Calculated properties

- single gas-phase pair of neutral C and Tc atoms, lowest-lying electronic state obtained: scalar-relativistic r²SCAN ε_HOMO(R = 0.15 Å) -3.06 eV, ε_HOMO(R = 0.2 Å) -3.12 eV, ε_HOMO(R = 0.25 Å) -4.34 eV, ε_HOMO(R = 0.3 Å) -4.27 eV, ε_HOMO(R = 0.35 Å) -3.91 eV, ε_HOMO(R = 0.4 Å) -3.65 eV
- single gas-phase pair of neutral S and Nb atoms, lowest-lying electronic state obtained: scalar-relativistic r²SCAN ε_HOMO(R = 1.1 Å) -3.28 eV, ε_HOMO(R = 1.2 Å) -3.41 eV, ε_HOMO(R = 1.3 Å) -3.78 eV, ε_HOMO(R = 1.4 Å) -3.73 eV, ε_HOMO(R = 1.5 Å) -3.66 eV, ε_HOMO(R = 1.6 Å) -3.69 eV
- single gas-phase pair of neutral Cr and Se atoms, lowest-lying electronic state obtained: scalar-relativistic r²SCAN ε_HOMO(R = 1.2 Å) -4.59 eV, ε_HOMO(R = 1.3 Å) -4.14 eV, ε_HOMO(R = 1.4 Å) -4.07 eV, ε_HOMO(R = 1.5 Å) -3.88 eV, ε_HOMO(R = 1.6 Å) -4.00 eV, ε_HOMO(R = 1.8 Å) -4.31 eV
- single gas-phase pair of neutral Al and Mn atoms, lowest-lying electronic state obtained: scalar-relativistic r²SCAN ε_HOMO(R = 1 Å) -3.50 eV, ε_HOMO(R = 1.1 Å) -3.22 eV, ε_HOMO(R = 1.2 Å) -3.68 eV, ε_HOMO(R = 1.3 Å) -3.86 eV, ε_HOMO(R = 1.4 Å) -4.00 eV, ε_HOMO(R = 1.5 Å) -4.14 eV